Formula & Space group & Method & Result \\
\hline
hexagonal Ti2CAs & No. 194 & DFT (r2SCAN) & elastic constant (C11) 236 GPa; elastic constant (C12) 156 GPa; elastic constant (C13) 137 GPa; elastic constant (C33) 309 GPa; elastic constant (C44) 155 GPa \\
monoclinic LaAgTeSe & No. 14 & r2SCAN+rVV10 & elastic constant (C11) 72.7 GPa; elastic constant (C12) 38.8 GPa; elastic constant (C13) 45.2 GPa; elastic constant (C22) 102 GPa; elastic constant (C23) 48.9 GPa; elastic constant (C33) 82.5 GPa \\
C10H12CdN4O4 & P-1 & r2SCAN+rVV10 & elastic constant (C24) -0.7 GPa; elastic constant (C25) -1.0 GPa; elastic constant (C26) -1.7 GPa; elastic constant (C34) 14.0 GPa; elastic constant (C35) -7.4 GPa; elastic constant (C36) 1.2 GPa \\
Nb7B4C4 & Immm & DFT (r2SCAN) & elastic constant (C11) 562 GPa; elastic constant (C12) 184 GPa; elastic constant (C13) 147 GPa; elastic constant (C22) 531 GPa; elastic constant (C23) 160 GPa; elastic constant (C33) 565 GPa \\
monoclinic ZrMo2O8 (zirconium molybdate) & No. 12 & r2SCAN+rVV10 & elastic constant (C11) 66.0 GPa; elastic constant (C12) 37.7 GPa; elastic constant (C13) 6.8 GPa; elastic constant (C22) 150 GPa; elastic constant (C23) 20.9 GPa; elastic constant (C33) 26.3 GPa \\
hexagonal Nb5Pt3O & No. 193 & DFT (r2SCAN) & elastic constant (C11) 345 GPa; elastic constant (C12) 235 GPa; elastic constant (C13) 168 GPa; elastic constant (C33) 395 GPa; elastic constant (C44) 72.6 GPa \\
monoclinic Sc3Ni7P4 & No. 12 & DFT (r2SCAN) & elastic constant (C11) 300 GPa; elastic constant (C12) 117 GPa; elastic constant (C13) 100 GPa; elastic constant (C22) 292 GPa; elastic constant (C23) 123 GPa; elastic constant (C33) 299 GPa \\
orthorhombic KNa2FeO3 & No. 62 & r2SCAN+U & elastic constant (C44) 33.7 GPa; elastic constant (C55) 35.1 GPa; elastic constant (C66) 27.3 GPa \\